Calculated properties

Formula & Space group & Theory & Remark & Ratio of bulk modulus to shear modulus & Longitudinal wave speed c$_{L}$ [km s⁻¹] & Transverse acoustic velocity [km s⁻¹] & Mean acoustic wave velocity [km s⁻¹] & θ$_{D}$ [K] & κ$_{ph}$,min [W m⁻¹ K⁻¹] \\
\hline
InVO$_{4}$ (indium vanadate) & Pnc2 & r²SCAN & - & 2.72 & 6.22 & 3.09 & 3.47 & 459 & 1.4 \\
SiTe$_{2}$ (silicon ditelluride) & I$\bar{4}$2d & r²SCAN+rVV10 & - & 1.71 & 2.77 & 1.59 & 1.77 & 164 & 0.32 \\
YScO$_{3}$ (yttrium scandate) & P6$_{3}$/mmc & r²SCAN & - & 2.18 & 7.70 & 4.11 & 4.59 & 573 & 1.6 \\
C$_{14}$H$_{10}$ClN$_{3}$S$_{2}$ & P2$_{1}$ & r²SCAN+rVV10 & - & 2.54 & 3.71 & 1.88 & 2.11 & 282 & 0.83 \\
MgTi$_{2}$CrIr$_{2}$Al$_{2}$ & P$\bar{4}$m2 & r²SCAN & metallic, and in good metals electrons carry most of the heat & 1.79 & 5.93 & 3.36 & 3.73 & 455 & 1.2 \\
BaNi$_{3}$V$_{2}$O$_{8}$(OH)$_{2}$ & R$\bar{3}$m & r²SCAN+U & - & 2.50 & 5.84 & 2.98 & 3.34 & 440 & 1.3 \\
NiTeSe4 & C2/m & r²SCAN+rVV10 & metallic, and in good metals electrons carry most of the heat & 3.00 & 3.10 & 1.49 & 1.68 & 176 & 0.42 \\
La3Ni2PtZn3 & P-62m & r²SCAN & metallic, and in good metals electrons carry most of the heat & 2.84 & 3.74 & 1.83 & 2.05 & 224 & 0.55 \\
CaAuGa & P$\bar{6}$m2 & r²SCAN & metallic, and in good metals electrons carry most of the heat & 1.98 & 3.68 & 2.02 & 2.25 & 240 & 0.55 \\
Na3MnH8 & I-42m, No. 121 & r²SCAN & - & 1.71 & 5.78 & 3.31 & 3.68 & 531 & 1.6 \\
Mg$_{3}$Ni$_{7}$As$_{4}$ & C2/m & r²SCAN & metallic, and in good metals electrons carry most of the heat & 3.03 & 5.28 & 2.53 & 2.84 & 353 & 1.0 \\
Hf$_{3}$Co$_{2}$RhGa$_{3}$ & P$\bar{6}$2m & r²SCAN & metallic, and in good metals electrons carry most of the heat & 2.45 & 4.64 & 2.39 & 2.67 & 318 & 0.84 \\
ScHfZnAl & P4mm & r²SCAN & metallic, and in good metals electrons carry most of the heat & 2.25 & 4.74 & 2.50 & 2.80 & 316 & 0.78 \\
BiMgO$_{3}$ & P2$_{1}$/c & r²SCAN & - & 2.16 & 5.56 & 2.98 & 3.32 & 423 & 1.2 \\
Rh$_{4}$Ir & I4/m & r²SCAN & metallic, and in good metals electrons carry most of the heat & 1.70 & 6.10 & 3.50 & 3.89 & 482 & 1.3 \\
Ag$_{5}$Cr$_{2}$F$_{12}$ & C2/m & r²SCAN+U & - & 4.83 & 3.77 & 1.52 & 1.72 & 211 & 0.64 \\